Calculated properties

Ti2CuSb3 (space group P-4m2) was studied in PET-OMat, on slabs that it relaxed and DFT didn't, where its Wulff-averaged surface energy from slabs optimized solely with a machine-learned force field equals 0.58 J/m², its area fraction of the dominant facet family in the Wulff shape (slabs relaxed by MLIP only) equals 70 %, its Wulff shape flatness (slabs relaxed with an MLIP only) equals 1, its Wulff shape elongation (slabs relaxed with an MLIP only) equals 1.15 and its sphericity Ψ of the Wulff construction from MLIP-relaxed slabs without DFT relaxation equals 0.80.

monoclinic lanthanum niobate was studied in PET-OMat, on slabs that it relaxed and DFT didn't, where its Wulff-averaged surface energy from slabs optimized solely with a machine-learned force field equals 0.73 J/m², its area fraction of the dominant facet family in the Wulff shape (slabs relaxed by MLIP only) equals 29 %, its Wulff shape flatness (slabs relaxed with an MLIP only) equals 1.39, its Wulff shape elongation (slabs relaxed with an MLIP only) equals 1.07 and its sphericity Ψ of the Wulff construction from MLIP-relaxed slabs without DFT relaxation equals 0.91.

Within PET-OMat, on slabs that it relaxed and DFT didn't, fergusonite yttrium niobate (space group C2/c) is found to have a Wulff-averaged surface energy from slabs optimized solely with a machine-learned force field of 0.84 J/m², an area fraction of the dominant facet family in the Wulff shape (slabs relaxed by MLIP only) of 33 %, a Wulff shape flatness (slabs relaxed with an MLIP only) of 1.63, a Wulff shape elongation (slabs relaxed with an MLIP only) of 1.07 and a sphericity Ψ of the Wulff construction from MLIP-relaxed slabs without DFT relaxation of 0.89.

hexagonal YAlO3 (space group P63/mmc) was studied in PET-OMat, on slabs that it relaxed and DFT didn't, where its Wulff-averaged surface energy from slabs optimized solely with a machine-learned force field equals 0.93 J/m², its area fraction of the dominant facet family in the Wulff shape (slabs relaxed by MLIP only) equals 60 %, its Wulff shape flatness (slabs relaxed with an MLIP only) equals 1, its Wulff shape elongation (slabs relaxed with an MLIP only) equals 2.43 and its sphericity Ψ of the Wulff construction from MLIP-relaxed slabs without DFT relaxation equals 0.84.

Within PET-OMat, on slabs that it relaxed and DFT didn't, lithium hexafluorohafnate (space group P-31m) is found to have a Wulff-averaged surface energy from slabs optimized solely with a machine-learned force field of 0.30 J/m², an area fraction of the dominant facet family in the Wulff shape (slabs relaxed by MLIP only) of 55 %, a Wulff shape flatness (slabs relaxed with an MLIP only) of 1, a Wulff shape elongation (slabs relaxed with an MLIP only) of 1.45 and a sphericity Ψ of the Wulff construction from MLIP-relaxed slabs without DFT relaxation of 0.92.

Within PET-OMat, on slabs that it relaxed and DFT didn't, BeAl2S4 (space group I-4) is found to have a Wulff-averaged surface energy from slabs optimized solely with a machine-learned force field of 0.54 J/m², an area fraction of the dominant facet family in the Wulff shape (slabs relaxed by MLIP only) of 70 %, a Wulff shape flatness (slabs relaxed with an MLIP only) of 1, a Wulff shape elongation (slabs relaxed with an MLIP only) of 1.15 and a sphericity Ψ of the Wulff construction from MLIP-relaxed slabs without DFT relaxation of 0.91.

A-lanthanum oxide (face: (0 0 1)) was studied in PET-OMat, on slabs that it relaxed and DFT didn't, where its Wulff-averaged surface energy from slabs optimized solely with a machine-learned force field equals 0.62 J/m², its area fraction of the dominant facet family in the Wulff shape (slabs relaxed by MLIP only) equals 76 %, its Wulff shape flatness (slabs relaxed with an MLIP only) equals 1.04, its Wulff shape elongation (slabs relaxed with an MLIP only) equals 1, its sphericity Ψ of the Wulff construction from MLIP-relaxed slabs without DFT relaxation equals 0.87 and its relative area of {001} on the equilibrium crystal shape (ECS), from slabs optimised with an ML interatomic potential alone equals 15 %.

Within PET-OMat, on slabs that it relaxed and DFT didn't, U2O2TeS (space group P4mm) is found to have a Wulff-averaged surface energy from slabs optimized solely with a machine-learned force field of 0.28 J/m², an area fraction of the dominant facet family in the Wulff shape (slabs relaxed by MLIP only) of 76 %, a Wulff shape flatness (slabs relaxed with an MLIP only) of 6, a Wulff shape elongation (slabs relaxed with an MLIP only) of 1 and a sphericity Ψ of the Wulff construction from MLIP-relaxed slabs without DFT relaxation of 0.57.

NaTa(BO3)2 (space group R-3) was studied in PET-OMat, on slabs that it relaxed and DFT didn't, where its Wulff-averaged surface energy from slabs optimized solely with a machine-learned force field equals 0.57 J/m², its area fraction of the dominant facet family in the Wulff shape (slabs relaxed by MLIP only) equals 53 %, its Wulff shape flatness (slabs relaxed with an MLIP only) equals 2.74, its Wulff shape elongation (slabs relaxed with an MLIP only) equals 1 and its sphericity Ψ of the Wulff construction from MLIP-relaxed slabs without DFT relaxation equals 0.77.

Within PET-OMat, on slabs that it relaxed and DFT didn't, Hf2Tl2B (space group P-3m1) (face: (0 0 1)) is found to have a Wulff-averaged surface energy from slabs optimized solely with a machine-learned force field of 0.87 J/m², an area fraction of the dominant facet family in the Wulff shape (slabs relaxed by MLIP only) of 41 %, a Wulff shape flatness (slabs relaxed with an MLIP only) of 1.97, a Wulff shape elongation (slabs relaxed with an MLIP only) of 1, a sphericity Ψ of the Wulff construction from MLIP-relaxed slabs without DFT relaxation of 0.84 and a relative area of {001} on the equilibrium crystal shape (ECS), from slabs optimised with an ML interatomic potential alone of 41 %.

Pt2GaPb2 (space group P-3m1) was studied in PET-OMat, on slabs that it relaxed and DFT didn't, where its Wulff-averaged surface energy from slabs optimized solely with a machine-learned force field equals 0.17 J/m², its area fraction of the dominant facet family in the Wulff shape (slabs relaxed by MLIP only) equals 81 %, its Wulff shape flatness (slabs relaxed with an MLIP only) equals 8.93, its Wulff shape elongation (slabs relaxed with an MLIP only) equals 1 and its sphericity Ψ of the Wulff construction from MLIP-relaxed slabs without DFT relaxation equals 0.46.

Within PET-OMat, on slabs that it relaxed and DFT didn't, Pt2Ga3 (space group P-3m1) is found to have a Wulff-averaged surface energy from slabs optimized solely with a machine-learned force field of 0.77 J/m², an area fraction of the dominant facet family in the Wulff shape (slabs relaxed by MLIP only) of 64 %, a Wulff shape flatness (slabs relaxed with an MLIP only) of 1, a Wulff shape elongation (slabs relaxed with an MLIP only) of 1.14 and a sphericity Ψ of the Wulff construction from MLIP-relaxed slabs without DFT relaxation of 0.90.